First-principles data

With r2SCAN, we obtain for an In atom (neighbours O at 2.05, 2.10, 2.21, 2.25 and 2.26 Å; nearest metal Ga at 3.01 Å; 4.67 Å from the defect) at an O vacancy holding one H (charge 0; as H on metal; the missing O was bonded to 1 In and 3 Zn; nearest metals Zn at 1.9 Å, Zn at 2.1 Å, Zn at 2.3 Å, In at 2.5 Å and Ga at 3.7 Å) in a-InGaZnO₄ (cooling rate 270 K/ps) (remark: a learned potential made the glass; the structure isn't a minimum in HSE06; this form is never the stable one in HSE06) a local s spin magnetization inside the PAW sphere of 0.008 electrons, a spin-up minus spin-down p occupancy of the atom's PAW sphere of 0.006 electrons and a nd↑ − nd↓ in the atom's PAW sphere of 0.004 electrons.
Calculations on a Zn atom (neighbours O at 1.97, 1.98 and 2.00 Å; nearest metal Zn at 2.81 Å; 1.9 Å from the defect) at an O vacancy with one H 2.0 Å away (charge 0; as H on metal; the missing O was bonded to 4 Zn; the metals nearest to the vacant site are Zn at 1.9 Å, Zn at 1.9 Å, Zn at 2.3 Å, Zn at 2.4 Å and Zn at 3.4 Å) in amorphous oxide of In and Zn in the atomic ratio 1:5 with LAK on r2SCAN geometries (remark: a learned potential made the glass; it may ionize in a larger cell; this form is never the stable one in HSE06) yield a local s spin magnetization inside the PAW sphere of 0.046 electrons, a spin-up minus spin-down p occupancy of the atom's PAW sphere of 0.044 electrons and a nd↑ − nd↓ in the atom's PAW sphere of 0.004 electrons.
With LAK on r2SCAN geometries, we obtain for an O atom (neighbours Zn at 1.95 Å (which has 4 O), Zn at 1.99 Å (5 O), Zn at 2.13 Å (4 O), In at 2.14 Å (3 O); 3.32 Å from the defect) at an O vacancy with one H 4.2 Å away (charge 0; as H on metal; the missing O was bonded to 1 In and 2 Ga; the metals nearest to the vacant site are In at 1.9 Å, Zn at 2.0 Å, In at 2.4 Å, In at 2.5 Å and Ga at 3.4 Å) in a-InGaZnO (In:Ga:Zn = 4:1:1) (remark: a learned potential made the glass; the structure isn't a minimum in HSE06; this form is never the stable one in HSE06) a local s spin magnetization inside the PAW sphere of 0.004 electrons and a spin-up minus spin-down p occupancy of the atom's PAW sphere of 0.059 electrons.
Calculations on an H atom (neighbours Ga at 1.61 Å (which has 3 O), In at 2.07 Å (5 O); nearest O at 2.57 and 2.65 Å) at an O vacancy holding one H (charge 0; as H on metal; the missing O was bonded to 1 In and 2 Ga; nearest metals Ga at 1.8 Å, In at 2.1 Å, Ga at 2.8 Å, In at 3.5 Å and Ga at 3.7 Å) in amorphous oxide of In and Ga in the atomic ratio 1:1 with r2SCAN (remark: a learned potential made the glass; it may ionize in a larger cell; this form is never the stable one in HSE06) yield a local s spin magnetization inside the PAW sphere of 0.006 electrons.
With r2SCAN, we obtain for a Ga atom (neighbours O at 1.80, 1.82 and 1.86 Å; nearest metal Ga at 2.59 Å; 2.47 Å from the defect) at an O vacancy holding one H (charge 0; as H on metal; the missing O was bonded to 3 Ga; nearest metals Ga at 1.8 Å, Ga at 1.9 Å, Ga at 2.5 Å, Ga at 3.0 Å and Zn at 3.0 Å) in amorphous oxide of Ga and Zn in the atomic ratio 5:1 (remark: a learned potential made the glass; this form is never the stable one in HSE06) a local s spin magnetization inside the PAW sphere of 0.022 electrons, a spin-up minus spin-down p occupancy of the atom's PAW sphere of 0.056 electrons and a nd↑ − nd↓ in the atom's PAW sphere of 0.024 electrons.
Calculations on a Zn atom (neighbours O at 1.91, 1.93, 2.07 and 2.11 Å; nearest metal Zn at 2.88 Å; 6.22 Å from the defect) at an O vacancy holding one H (charge 0; as H on metal; the missing O was bonded to 1 In, 1 Ga and 2 Zn; nearest metals Ga at 1.9 Å, Zn at 2.0 Å, Zn at 2.3 Å, In at 2.8 Å and Ga at 3.6 Å) in a-InGaZnO (In:Ga:Zn = 1:3:6) with HSE06 on r2SCAN geometries (remark: a learned potential made the glass; it may ionize in a larger cell; this form is never the stable one in HSE06) yield a local s spin magnetization inside the PAW sphere of 0.006 electrons, a spin-up minus spin-down p occupancy of the atom's PAW sphere of 0.007 electrons and a nd↑ − nd↓ in the atom's PAW sphere of 0.002 electrons.
With HSE06 on r2SCAN geometries, we obtain for an In atom (neighbours O at 2.03, 2.04, 2.04 and 2.08 Å; H at 2.20 Å; nearest metal Zn at 3.08 Å; 2.2 Å from the defect) at interstitial H (charge 0; as H on metal; nearest metals Zn at 1.8 Å, In at 2.2 Å, In at 2.8 Å, In at 3.0 Å and Zn at 3.1 Å) in amorphous oxide of In and Zn in the atomic ratio 5:1 (remark: a learned potential made the glass; the structure isn't a minimum in HSE06; this form is never the stable one in HSE06) a local s spin magnetization inside the PAW sphere of -0.010 electrons, a spin-up minus spin-down p occupancy of the atom's PAW sphere of -0.011 electrons and a nd↑ − nd↓ in the atom's PAW sphere of 0.007 electrons.
With LAK on r2SCAN geometries, we obtain for an In atom (neighbours O at 2.08, 2.13, 2.13, 2.14 and 2.26 Å; nearest metal Zn at 3.15 Å; 5.05 Å from the defect) at an O vacancy holding one H (charge 0; as H on metal; the missing O was bonded to 2 In and 1 Zn; nearest metals In at 1.9 Å, Zn at 2.0 Å, In at 2.5 Å, Ga at 3.3 Å and In at 3.5 Å) in a-InGaZnO (In:Ga:Zn = 3:1:1) (remark: a learned potential made the glass; it may ionize in a larger cell; this form is never the stable one in HSE06) a local s spin magnetization inside the PAW sphere of 0.003 electrons, a spin-up minus spin-down p occupancy of the atom's PAW sphere of 0.001 electrons and a nd↑ − nd↓ in the atom's PAW sphere of 0.000 electrons.